DFT results

MoN2W in P3m1, +0.75% (11-20) biaxial strain by DFT-PBE => mean density of states in a window of roughly ±0.2 eV centred on E_F 0.686 states/eV per atom, energy difference ΔE with respect to the unstrained lattice 1.716 meV atom⁻¹, direction-averaged in-plane stress σ_ip (positive for tension) 3.212 GPa
IrNiO6Sr2 in I4/m by revTPSS (remark: doubtful) => mean density of states in a window of roughly ±0.2 eV centred on E_F 0.134 states/eV per atom, spin polarisation near the Fermi level 8.76 %